Computed values

With PBEsol, we obtain for a (010)-oriented surface of monoclinic Nb6 Ti2 Zr1 in C2/m (slab thickness = 6.9 Å) a surface energy per unit area of 2.07 J m-2.